First-principles data

Crystal  Symmetry  Functional  E_f [eV atom⁻¹]
Ni₂O₁₄Re₂SbV  P3  r²SCAN+U+rVV10  -1.70
Ba2HfTiO6  Fm-3m  r²SCANh  -3.55
Be₁₆BiCu₁₄Ni₄Tl  P4mm  DFT (PBEsol)  -0.16
Be₂GeP₄Sn  I4̄  DFT (r2SCAN)  -0.30
CoGa₅Ti  P4/mmm  DFT (r2SCAN)  -0.32
Ac₃AlO₆  Cmc2₁  DFT (r2SCAN)  -3.57
CuGaS₃SeSn  P1  HSEsol  -0.57
As₄Ga₆Ge₃P₈Zn₃  C2  DFT (r2SCAN)  -0.38